Crystal; Space group; System; Functional; Result
Ca9CuLiNi4O32PbSi8; P1; -; r²SCAN; magnetization M 0.00 μB per atom
CuMgAsO4; Cmcm; Li on Mg's site; the study of a defect (r²SCAN, against HSE06's band edges, with one trapped carrier's self-interaction removed); impurity formation energy for a Fermi level at the center of the band gap -0.44 eV
Cs5Cd3F11; P4/mmm; -; r²SCAN+rVV10; "mass density 5.35 g cm⁻³; ΔE vs. competing phases 8 meV atom⁻¹; cohesive energy (E_coh) 3.74 eV per atom"
Mn5Ru6Sb5; I-4; -; r²SCAN; "largest site-resolved magnetic moment 3.86 μ_B; volume magnetization μ0M 0.00 T; magnitude of the spin polarization at the Fermi level 0.00 %; energy of the lowest non-ferromagnetic order relative to the ferromagnetic state -105 meV per magnetic atom"